{"formula": "Mo(110) (clean surface)", "case": "surface Mo atom (bonded to 10 Mo, and to N of the adsorbate; 0.2 Å above the adsorbate-free surface's top heavy atom; one of 3 alike) beside intact adsorbed Hf(NEt2)4, surface coverage 0.65 nm⁻²", "xc": "r2SCAN ΔSCF on r2SCAN+rVV10 geometries", "remark": "its lab check passed, but had no case like this", "Mo 3d5/2 binding energy (referenced to the Fermi level, calibrated to one measured line) [eV]": 227.78, "ΔEB(Mo 3d5/2) relative to the substrate line [eV]": -0.11, "initial-state Mo 3d5/2 chemical shift referenced to the substrate signal [eV]": 0.01, "Mo 3d5/2 final-state shift vs. the substrate line [eV]": -0.12}
{"formula": "HCN adsorbate on Rh(100)", "xc": "detailed balance with unit sticking on RPBE//rev-vdW-DF2", "remark": "the same calculation in rev-vdW-DF2 missed its lab check on binding energies", "lg(k_des/s⁻¹) at T = 200 °C": 2.5, "lg(k_des/s⁻¹) at T = 300 °C": 5.1, "lg(k_des/s⁻¹) at T = 400 °C": 6.8}
{"formula": "gas-phase dissociation Fe(CO)4(NMe3) → Fe(CO)3(NMe3) + CO", "xc": "B2GP-PLYP-D3(BJ)//ωB97X-D3(BJ)", "remark": "not checked against measurements; the double hybrid and the other functionals disagree; spin-contaminated", "energy required to break the bond at T = 0 K [eV]": 3.12}
{"formula": "FeSi-type RuSi", "case": "point defect Ar_i", "xc": "DD-RSH-CAM", "remark": "a lower state may be missing; the carriers may be the host's own; a charge may not be stable; a further charge may be stable; this method missed its lab check", "most positive stable charge state [e]": 2}
{"formula": "the gas-phase dissociative ionization e⁻ + Mo(NtBu)(NMe2) → Mo(NtBu) + NMe2⁺ (rearranged) + 2 e⁻", "xc": "r2SCAN-D4//ωB97X-D3(BJ)", "remark": "not checked against measurements; a ground state's spin is unsure", "thermodynamic energy threshold E_thr at 0 K [eV]": 9.80}
{"formula": "OH-terminated α-cristobalite SiO2(101) bearing 4.9 single Si–OH groups per square nanometer", "case": "Ga atom (in a molecule with no bond to the surface; bonded to C) of intact adsorbed GaMe, surface coverage 0.61 nm⁻²", "xc": "r2SCAN ΔSCF on r2SCAN+rVV10 geometries", "remark": "not checked against measurements; at best metastable, as a reacted form is lower", "core-level Ga 2p3/2 binding-energy shift (relative to Ga bonded to C in gaseous GaMe) [eV]": -1.62, "initial-state part of the Ga 2p3/2 shift (relative to Ga bonded to C in gaseous GaMe) [eV]": -0.42, "final-state (screening) part of the Ga 2p3/2 shift (relative to Ga bonded to C in gaseous GaMe) [eV]": -1.20}
{"formula": "InGaZnO4", "sg": "P2/m", "case": "(Zn_Ga + Ga_Zn) complex, ordered cation arrangement, net magnetization 1 μB (q = +1), 0 μB (q = 0), local-minimum rather than ground-state structure for q = 0", "xc": "DD-r2SCAN", "remark": "the carrier changes its orbital on the way; from an extrapolated curve; such barriers missed their lab check, and real ones can be far lower", "classical hole capture barrier at charge 0 from the configuration coordinate diagram [eV]": 0.00}
{"formula": "short-circuited metal-ferroelectric-metal capacitor with (001)-oriented Pca21 Hf0.5Zr0.5O2 and RuAl(110) electrodes", "case": "8 cation layers, ordered alloy, CsCl-structure RuAl lattice-matched to the film, abrupt monodomain, P measured from cubic fluorite, top interface with an extra 1/2 F per outermost cation, polarization directed toward the top interface", "xc": "LDA on r2SCAN+rVV10 geometries", "remark": "not checked against measurements; includes any change in the interface's reconstruction", "energy change from the stoichiometric interface (relative to F2 at 0 K, uncorrected) [eV per F added]": -4.33}
{"formula": "ZrSiO4", "sg": "I41/amd", "case": "point defect Au_i", "xc": "G₀W₀@r2SCAN + r2SCAN relaxation energies", "remark": "a lower state may be missing; spin-orbit coupling matters here, and is left out; less sure for a partly filled d or f shell; the carriers may be the host's own; the host's gap may be too narrow; not converged with the cell's size; not checked against measurements", "double donor level (+2/+1) above Ev [eV]": 1.76}
{"formula": "alpha-Ge", "case": "point defect Co_i, at the measured lattice, charge +1, spin 1, about Td symmetry, nucleus: Ge with 4 Ge at 2.45 to 2.49 Å and 1 Co at 2.85 Å, 2.85 Å from the atom with the most spin, mean of 6 alike", "xc": "r2SCAN on HSE06 geometries", "remark": "the isotropic part lacks core polarization", "isotropic ⁷³Ge hyperfine constant [MHz]": -5.07, "⁷³Ge dipolar hyperfine constant T (A∥ = a_iso + 2T) [MHz]": 0.17}
{"formula": "reaction Ni(Me-amd)* + H* → Ni* + HMe-amd* on Al-terminated Ni2Al3(10-11)", "case": "HMe-amd: N,N'-dimethylacetamidine, Me-amd: N,N'-dimethylacetamidinate", "xc": "r2SCAN+rVV10//rev-vdW-DF2", "remark": "the same calculation in rev-vdW-DF2 missed its lab check", "activation energy relative to the separately adsorbed reactants [eV]": 1.72}
{"formula": "beta-Ga2O3", "sg": "C2/m", "case": "C on O's site next to a vacancy of O, on the O site with 4 Ga neighbours at a mean 2.01 Å and the O site with 3 Ga neighbours at a mean 1.87 Å, net spin 1 μB at charge +3 and 0 μB at charge +2", "xc": "DD-r2SCAN", "remark": "one charge is never the lowest (negative U); the pair isn't bound at some charges; such barriers missed their lab check, and real ones can be far lower", "classical barrier for electron capture at charge state +3 (configuration-coordinate diagram) [eV]": 1.02, "Marcus barrier for electron capture in charge state +3 [eV]": 1.00}
{"formula": "corundum (Al2O3)", "case": "point defect Au_i, charge 0, spin 1/2, about C1 symmetry, nucleus: Au with 3 O at 2.13 to 2.23 Å and 4 Al at 2.28 to 2.41 Å, part of the defect and with the most spin", "xc": "r2SCAN on HSE06 geometries", "remark": "this charge is never the stable one", "atomic spin population (Voronoi partitioning) [electrons]": 0.229}
{"formula": "neighbouring Zr_Mo + O_S defect pair in a free-standing 2H-MoS2 monolayer", "xc": "r2SCAN+rVV10 with spin–orbit coupling", "remark": "such values missed their lab check", "double acceptor level (-1/-2) above Ev [eV]": 1.75, "double acceptor level (-1/-2) below Ec [eV]": -0.02, "vacuum-referenced (-1/-2) charge transition level [eV]": -4.37}
{"formula": "Ru solute atom at a CSL interface of Cu(111) and W(110)", "case": "solute coverage 1 atom per 1.11 nm², 10:8 coincidence cell, 5.3° rotation, W strained -0.3% and -2.3%", "xc": "r2SCAN", "remark": "this method missed its lab check; an idealized interface, with no sites tried inside the W; the conductor would break within itself first", "Rice-Wang change in work of separation per solute atom, solute on the W fracture surface (negative if embrittling) [eV]": 0.02, "Δ(2γ_int), solute on the W fracture surface [J/m2]": 0.00}
{"formula": "amorphous InGaZnO_x (In/Ga/Zn molar ratio 1/3/6)", "case": "O atom (bonded to 3 Zn; 3.21 Å from the defect) at an O vacancy (charge +2; the missing O was bonded to 4 Zn; nearest metals Zn at 2.4 Å, Zn at 2.8 Å, Zn at 3.0 Å, Zn at 3.1 Å and Ga at 3.6 Å)", "xc": "HSE06 on r2SCAN geometries", "remark": "such values missed their lab check; a learned potential made the glass; includes a lasting rearrangement of the glass", "C_Q(¹⁷O) [MHz]": 5.60}
{"formula": "the gas-phase ligand exchange Si(CH3)3(N(CH3)2) + GeH4 → SiH(CH3)3 + GeH3N(CH3)2", "xc": "transition-state theory with Eckart tunneling on r2SCAN-D4//ωB97X-D3(BJ)", "remark": "not checked against measurements", "log10 k at 100 °C (high-pressure limit, k in cm³ molecule⁻¹ s⁻¹)": -37.9, "log10 k at 200 °C (high-pressure limit, k in cm³ molecule⁻¹ s⁻¹)": -33.0, "log10 k at 300 °C (high-pressure limit, k in cm³ molecule⁻¹ s⁻¹)": -29.8, "log10 k at 400 °C (high-pressure limit, k in cm³ molecule⁻¹ s⁻¹)": -27.5}
{"formula": "elementary step *Zn(acac) → *Zn + *acac over Pt(111)", "case": "acac: acetylacetonate", "xc": "harmonic transition-state theory on optB88-vdW//rev-vdW-DF2", "remark": "the same calculation in rev-vdW-DF2 missed its lab check on barriers", "log10 kf(200 °C) in s⁻¹": 2.0, "log10 kf(300 °C) in s⁻¹": 4.0, "log10 kf(400 °C) in s⁻¹": 5.3, "common logarithm of the rate constant of the back reaction in s⁻¹ per site, at 300 °C and unit coverages": 12.4}
{"formula": "gas-phase dissociative electron attachment e⁻ + SnMe3(NiPr2) → SnMe2(NiPr2)⁻ + CH3", "xc": "ωB97M-V//ωB97X-D3(BJ)", "remark": "not checked against measurements", "thermodynamic energy threshold E_thr at 0 K [eV]": 1.09}
{"formula": "chlorine-covered silicon (110) surface", "case": "neutral S atom on Si's site, 1.25 nm² simulation cell", "xc": "rev-vdW-DF2//r2SCAN+rVV10", "remark": "r2SCAN+rVV10 missed its lab check; includes a rearrangement of the surface; includes the strain of a crowded layer", "E(layer 2) − E(layer 6) [eV]": -0.23, "energy change on moving the atom from the sixth to the fourth layer [eV]": -0.03, "surface segregation energy, layer 6 to layer 1, with the Cl on the top-layer site desorbed as ½ Cl2 (negative if favorable) [eV]": -0.22}
{"formula": "monoclinic HfO2", "case": "(W_Hf + S_O) complex, charge -1, spin 3/2, on the O site with 3 Hf at a mean 2.08 Å, about C1 symmetry, nucleus: O with 3 Hf at 2.04 to 2.11 Å, 3.0 Å from the atom with the most spin", "xc": "r2SCAN on HSE06 geometries", "¹⁷O nuclear quadrupole coupling e²Qq/h [MHz]": 2.49, "atomic spin population (Voronoi partitioning) [electrons]": 0.040}
{"formula": "cleavage of SiH3N(CH3)2* into SiH2N(CH3)2* + H* on a CoSi2(111) slab terminated by Si and pre-covered by 3.6 CO per nm²", "case": "periodic surface cell of 1.12 square nanometres", "xc": "RPBE//rev-vdW-DF2", "remark": "the reactant is unbound in this method, so this means little", "activation energy from the adsorbed reactant [eV]": 0.66}
{"formula": "baddeleyite (ZrO2)", "case": "(Ta_Zr + Sc_Zr) complex, charge +1, spin 1/2, about C1 symmetry, nucleus: Zr with 7 O at 2.06 to 2.23 Å, 2.2 Å from the atom with the most spin", "xc": "HSE06", "remark": "the isotropic part is numerically unsure by about 3 MHz; the isotropic part lacks core polarization", "⁹¹Zr principal hyperfine coupling constant of smallest magnitude [MHz]": 9.16, "intermediate-magnitude principal value of the ⁹¹Zr hyperfine tensor [MHz]": 9.74, "A(⁹¹Zr) principal value (largest in magnitude) [MHz]": 11.4}
{"formula": "amorphous In-Ga mixed oxide with a molar In-to-Ga ratio of 2:1", "case": "O atom (bonded to 2 In and 1 Ga; to 3 In and 1 Ga without the defect; 2.47 Å from the defect) at an O vacancy with one H 4.1 Å away (charge -1; as H on metal; the missing O was bonded to 1 In and 2 Ga; the metals nearest to the vacant site are In at 1.6 Å, In at 1.6 Å, In at 2.9 Å, In at 3.2 Å and Ga at 3.5 Å)", "xc": "LAK on r2SCAN geometries", "remark": "such values missed their lab check; a learned potential made the glass; metals trap two of the electrons, and in HSE06 such forms are almost never as stable as charge +1", "C_Q(¹⁷O) [MHz]": 4.52}